AlGeO3 (space group P-31m) by PBEsol, with HSE06's band energies => weighted electron mobility μ(m*_DOS/m_e)^(3/2) 45 cm2/V·s, μ_e ∥ c in a uniaxial crystal 140 cm2/V·s
KMgP (space group P4/nmm) by PBEsol, with HSE06's band energies => weighted electron mobility μ(m*_DOS/m_e)^(3/2) 23 cm2/V·s, μ_e ∥ c in a uniaxial crystal 170 cm2/V·s, electron valley factor 0.90